First-principles data

Within rev-vdW-DF2, Al(CH$_3$)ClF adsorbed on RuAl(110) exposing both Al and Ru atoms is found to have a Al-Cl bond length within the adsorbate of 2.27 Å and a Al-F bond length within the adsorbate of 1.82 Å.